Computed values

Q: What does HSE06+D3 give for an ultrathin sheet of Hf₃S₂Se₆Ti (C2) (1 monolayer)?
A: The average nearest-neighbor distance ⟨dNN⟩ is 2.541 Å, the vertical distance between the top and bottom atoms is 3.193 Å, the cell parameter a is 7.325 Å and the unit cell dimension b is 12.68 Å.

Q: What does DFT-PBEsol give for a neutral Cl monovacancy (site 1 of 2) in BrCl₃Cs₄ (I4/mmm) (32-atom cell, μi = μi(pure element))?
A: The formation energy E_f is 4.4 eV.

Task: estimate the PET-MAD-S 1.6 (machine-learned potential) result for the (1 1 0) facet of Rh₃W₂Zn (P4/mmm) (film 7.8 angstroms in thickness).
Answer: E_surf 2.9 J/m^2

Task: estimate the DFT (r2SCAN) result for P substituting for Se (site 1 of 2) in Tl2Hg3Se4 (C2/c) (1 in 16).
Answer: cell parameter a 12.22 Å, unit cell dimension b 6.994 Å, c lattice constant 13.46 Å, average distance from the dopant site to its 2 nearest neighbors 2.444 Å and ΔV_atom/V_atom -1.626 %